Simulation summary

| Crystal | System | Functional | Remark | Result |
|---|---|---|---|---|
| RuO₂/o-Hf₀.₅Zr₀.₅O₂/RuO₂ stack in short circuit ((001)-oriented Pca2_1 film, O-terminated (100) electrodes) | 8 cation planes thick, ordered alloy, rutile RuO2 strained to fit the film, abrupt single-domain model, polarization counted from cubic fluorite, with 1/2 O removed for each outermost cation at its top interface, polarized away from the top interface | RPBE on r2SCAN+rVV10 geometries | not checked against measurements; sensitive to spin; sensitive to spin in the reference capacitor; the reference film became distorted at an interface | change in conduction band offset at the top electrode relative to the stoichiometric interface -1.42 eV |
| shorted PbTiO₃-based FeCAP (P4mm phase, (001) orientation) with Pt(001) electrodes | 17 cation planes thick, ending in TiO2, fcc Pt strained to fit the film, abrupt single-domain model, with Al in place of all the outermost cations at its top interface, polarized toward the top interface, reached by spontaneous reversal from the opposite polarity | RPBE on r2SCAN+rVV10 geometries | not checked against measurements; carriers spilled into the film in r2SCAN+rVV10, so barriers and fields reflect a pinned band edge, not the interface | shift of the top interface's electron barrier from the stoichiometric interface's (with the stoichiometric capacitor polarized the opposite way) -0.81 eV |
| TiN/o-Hf₀.₅Zr₀.₅O₂/TiN stack in short circuit ((001)-oriented Pca2_1 film, Ti-terminated (111) electrodes) | 8 cation planes thick, ordered alloy, rock-salt TiN strained to fit the film, abrupt single-domain model, polarization counted from cubic fluorite, with Hf in place of all the outermost cations at its top interface, polarized away from the top interface | LDA on r2SCAN+rVV10 geometries | not checked against measurements; the film became distorted at an interface; the reference film became distorted at an interface | change in conduction band offset at the top electrode relative to the stoichiometric interface -0.08 eV |
| short-circuited Pt(111)/wurtzite AlN(0001)/Pt(111) capacitor | 8 cation planes thick, fcc Pt strained to fit the film, abrupt single-domain model, with 1/3 N added for each outermost cation at its top interface, polarized away from the top interface | PBEsol on r2SCAN+rVV10 geometries | not checked against measurements; an electrode reconstructed; an electrode reconstructed in the reference capacitor | change in conduction band offset at the top electrode relative to the stoichiometric interface -0.84 eV |
| ferroelectric Pca2_1 Hf₀.₅Zr₀.₅O₂(001) film sandwiched between Mo(110) electrodes under short-circuit conditions | thickness: 8 cation planes, alloy: ordered, electrodes: bcc Mo strained to the film, model: abrupt, single-domain, P reference: cubic fluorite, top interface: 100% Sc on the outermost cation sites and 1/2 O removed per site, P direction: top to bottom | PBEsol on r2SCAN+rVV10 geometries | not checked against measurements | change in conduction band offset at the top electrode relative to the stoichiometric interface 0.92 eV |
| ferroelectric Pca2_1 HfO₂(001) film sandwiched between Mo(110) electrodes under short-circuit conditions | 8 cation planes thick, bcc Mo strained to fit the film, abrupt single-domain model, polarization counted from cubic fluorite, with 1 O removed for each outermost cation at its top interface, polarized toward the top interface | LDA on r2SCAN+rVV10 geometries | not checked against measurements | change in conduction band offset at the top electrode relative to the stoichiometric interface -1.51 eV |
| short-circuited Mo(110)/wurtzite Al₀.₆₇Sc₀.₃₃N(0001)/Mo(110) capacitor | 8 cation planes thick, ordered alloy with zigzag chains of the rarer cation, bcc Mo strained to fit the film, abrupt single-domain model, with Hf in place of all the outermost cations at its top interface, polarized away from the top interface | LDA on r2SCAN+rVV10 geometries | not checked against measurements | change in conduction band offset at the top electrode relative to the stoichiometric interface -0.08 eV |
| a shorted capacitor of polar (Pca21) Hf0.5Zr0.5O2 (001) between Ta-ended TaN(111) electrodes | 8 cation planes thick, ordered alloy, rock-salt TaN strained to fit the film, abrupt single-domain model, polarization counted from cubic fluorite, with 1/2 O added for each outermost cation at its top interface, polarized away from the top interface | PBEsol on r2SCAN+rVV10 geometries | not checked against measurements; an electrode reconstructed; an electrode reconstructed in the reference capacitor | change in conduction band offset at the top electrode relative to the stoichiometric interface -0.27 eV |
| short-circuited TiN(111)/Al₀.₆₇Sc₀.₃₃N(0001)/TiN(111) capacitor with a wurtzite film and Ti-terminated electrodes | 8 cation planes thick, ordered alloy with zigzag chains of the rarer cation, rock-salt TiN strained to fit the film, abrupt single-domain model, with Hf in place of all the outermost cations at its top interface, polarized toward the top interface | PBEsol on r2SCAN+rVV10 geometries | not checked against measurements; the electrode is strained by up to 5.6% | change in conduction band offset at the top electrode relative to the stoichiometric interface -0.82 eV |
| ferroelectric Pca2_1 Hf₀.₅Zr₀.₅O₂(001) film sandwiched between W(110) electrodes under short-circuit conditions | 8 cation planes thick, ordered alloy, bcc W strained to fit the film, abrupt single-domain model, polarization counted from cubic fluorite, with Zr in place of all the outermost cations at its top interface, polarized away from the top interface | LDA on r2SCAN+rVV10 geometries | not checked against measurements | change in conduction band offset at the top electrode relative to the stoichiometric interface 0.05 eV |
| ferroelectric Pca2_1 ZrO₂(111) film sandwiched between Ru(0001) electrodes under short-circuit conditions | 6 cation planes thick, hcp Ru strained to fit the film, abrupt single-domain model, polarization counted from cubic fluorite, with 1/2 F added for each outermost cation at its top interface, polarized away from the top interface | LDA on r2SCAN+rVV10 geometries | not checked against measurements | change in conduction band offset at the top electrode relative to the stoichiometric interface 0.07 eV |